Computed values

ZnRhTe [F-43m], (110)-plane biaxial strain: -1.2% / GGA-PBEsol / DOS within ~0.2 eV of E_F: 0.456 states/eV per atom / average Fermi velocity: 6.308 10⁵ m/s / energy relative to the unstrained structure: 2.336 meV/atom / average in-plane stress (tensile positive): -1.539 GPa
SnCd2STe2 [P-3m1], at the lattice parameters of SnGe2STe2 / HSE / DOS within ~0.2 eV of E_F: 0.117 states/eV per atom
PtO [P63mc] / GGA-PBEsol / DOS within ~0.2 eV of E_F: 0.656 states/eV per atom / average Fermi velocity: 4.106 10⁵ m/s / energy difference ΔE with respect to the P42/m phase: 369.8 meV/atom
Mo2ReS4Se2 [Cm], at 4 GPa / rev-vdW-DF2 / DOS within ~0.2 eV of E_F: 0.510 states/eV per atom
Ag4Pt [R-3m] / AM05 / DOS within ~0.2 eV of E_F: 0.307 states/eV per atom
Co7Pt [Fmm2] / GGA-PBEsol / DOS within ~0.2 eV of E_F: 0.838 states/eV per atom / electron spin polarization in an energy window around E_F: -63.50 % / max. atomic spin moment m_s: 1.664 μB
NiPtAgCuGa4 [Pmm2] / r²SCAN / DOS within ~0.2 eV of E_F: 0.338 states/eV per atom
Sb2B3N5 [I-4m2] / AM05 / DOS within ~0.2 eV of E_F: 0.134 states/eV per atom
BaPbAs [P21/m] / LDA / DOS within ~0.2 eV of E_F: 0.659 states/eV per atom
CoNi2Pd [P4/mmm] / LDA / DOS within ~0.2 eV of E_F: 1.144 states/eV per atom / average Fermi velocity: 3.039 10⁵ m/s / electron spin polarization in an energy window around E_F: -62.90 % / max. atomic spin moment m_s: 1.740 μB
Co5PdMn2 [R3m] / r²SCAN / DOS within ~0.2 eV of E_F: 0.766 states/eV per atom / electron spin polarization in an energy window around E_F: -56.82 % / max. atomic spin moment m_s: 3.602 μB
AgCu2AsSe4 [I-42m] / LDA / DOS within ~0.2 eV of E_F: 0.220 states/eV per atom
GeSeTe, sheet, -0.5% biaxial strain in its plane / MS2 / DOS within ~0.2 eV of E_F: 0.514 states/eV per atom / energy relative to the unstrained structure: 0.990 meV/atom / mean normal membrane stress (tension positive): -0.415 N/m
Mn5Fe2Ni3 [P4/mmm] / GGA-PBEsol / DOS within ~0.2 eV of E_F: 0.970 states/eV per atom / electron spin polarization in an energy window around E_F: 15.66 % / max. atomic spin moment m_s: 3.381 μB
Ti4SnSiN2 [P-6m2] / r²SCAN / DOS within ~0.2 eV of E_F: 0.540 states/eV per atom / G_VRH: 94.65 GPa / Hill Young's modulus E_H: 239.5 GPa / c11: 261.4 GPa / c12: 100.6 GPa / c13: 127.3 GPa
NiFe2TiO6 [R3] / r2SCAN-L / DOS within ~0.2 eV of E_F: 0.928 states/eV per atom / electron spin polarization in an energy window around E_F: -15.46 % / max. atomic spin moment m_s: 3.739 μB
Pt2PdSe6 [P-31m], +1.5% [11-20]/[1-100] shear strain / r2SCAN+D3(BJ)-ATM / DOS within ~0.2 eV of E_F: 0.237 states/eV per atom / energy relative to the unstrained structure: 0.814 meV/atom / τ_shear: 0.842 GPa
Al4NAsSb2 [P3m1], on the lattice of Ga4NAsSb2 / OFR2 / DOS within ~0.2 eV of E_F: 0.150 states/eV per atom
CdTiGa2 [P4/mmm] / HSE / DOS within ~0.2 eV of E_F: 0.279 states/eV per atom / average Fermi velocity: 7.194 10⁵ m/s / G_VRH: 54.10 GPa / Hill Young's modulus E_H: 137.9 GPa / c11: 179.3 GPa / c12: 64.81 GPa
Li4FeAs2 [Immm] / r²SCAN / DOS within ~0.2 eV of E_F: 0.558 states/eV per atom / electron spin polarization in an energy window around E_F: -51.66 % / max. atomic spin moment m_s: 3.188 μB / atomic orbital magnetic moment (most magnetic element): 0.051 μB
Fe5Ir [Amm2] / HSE / DOS within ~0.2 eV of E_F: 0.458 states/eV per atom / electron spin polarization in an energy window around E_F: -38.11 %
Ba2Au2Zn [C2/m] / HSE / DOS within ~0.2 eV of E_F: 0.582 states/eV per atom
YAlCu2O2Se2 [P4mm] / GGA-PBEsol / DOS within ~0.2 eV of E_F: 0.094 states/eV per atom
TiTaMoCo [Imm2] / r2SCAN+rVV10 / DOS within ~0.2 eV of E_F: 0.835 states/eV per atom / average Fermi velocity: 3.149 10⁵ m/s / electron spin polarization in an energy window around E_F: 24.66 % / max. atomic spin moment m_s: 1.525 μB